Calculated properties

We ran DFT (r2SCAN) on Na2SnSe3 in Aea2 and found that its density is 3.91 g/cm³, its energy above competing phases is 13 meV/atom and its cohesive energy is 3.09 eV/atom. Experiment gives Na2SnSe3 (monoclinic) a density of 3.92 g/cm³ (experimental density).

When δ-Al₃Pd₂ in P-3m1, no. 164 is calculated with DFT (r2SCAN), the density is 6.14 g/cm³, the energy above competing phases is -43 meV/atom, the cohesive energy is 4.60 eV/atom and the states at Fermi level is 0.22 per eV per atom. In experiments on Al3Pd2 (P-3m1), the density is 6.132 g/cm³ (X-ray).

We ran DFT (r2SCAN) on AgLi₂Si in F-43m, no. 216 and found that its density is 4.34 g/cm³ and its states at Fermi level is 0.26 per eV per atom.

When Cs2PoO3 in P63 is calculated with DFT (r2SCAN), the density is 5.34 g/cm³, the energy above competing phases is 19 meV/atom and the cohesive energy is 3.41 eV/atom.

When CdBrF in Pmmn, no. 59 is calculated with r²SCAN+D4, the density is 5.07 g/cm³.

We ran r²SCAN+rVV10 on AuAgO₃ in Cc, no. 9 and found that its density is 9.28 g/cm³, its energy above competing phases is 59 meV/atom and its cohesive energy is 3.25 eV/atom.

When Ir₂Os₄ReLi in P-6m2, no. 187 is calculated with DFT (r2SCAN), the density is 19.74 g/cm³, the energy above competing phases is 105 meV/atom, the cohesive energy is 7.03 eV/atom and the states at Fermi level is 0.67 per eV per atom.

We ran r²SCAN+D4 on bromine nitrate in P2₁, no. 4 and found that its density is 2.73 g/cm³ and its energy above competing phases is 68 meV/atom.

We ran DFT (r2SCAN) on Ga₃Si₅P₂ in R-3m, no. 166 and found that its density is 3.33 g/cm³, its energy above competing phases is 31 meV/atom, its cohesive energy is 4.04 eV/atom and its states at Fermi level is 0.11 per eV per atom.

We ran DFT (r2SCAN) on ScBa₂HO₃ in I4mm, no. 107 and found that its density is 5.22 g/cm³, its energy above competing phases is 12 meV/atom and its cohesive energy is 5.50 eV/atom.

We ran r²SCAN+rVV10 on Sn₃Sr₂Na in Cmcm, no. 63 and found that its density is 4.61 g/cm³, its energy above competing phases is -2 meV/atom, its cohesive energy is 3.21 eV/atom and its states at Fermi level is 0.22 per eV per atom.

We ran DFT (r2SCAN) on Mo₂InLaO₈ in P4/nnc, no. 126 and found that its density is 4.94 g/cm³, its energy above competing phases is 78 meV/atom and its cohesive energy is 5.76 eV/atom.